Simulation summary

4H-SiC (P63mc), interstitial H, 4H polytype, charge -1 | HSE | shortest H–Si interatomic distance: 1.79 angstrom | H–Si stretching force constant for the nearest Si atom: 0.2 eV/Å² | distance from H to each of its 2nd to 4th closest Si neighbours: 1.81 angstrom | H–Si stretching force constant for the 2nd to 4th nearest Si atoms: -0.2 eV/Å² | nearest-neighbor H–C distance (6 C atoms): 2.22 angstrom | stretching force constant between hydrogen and each of its 6 nearest carbon atoms: 3.4 eV/Å²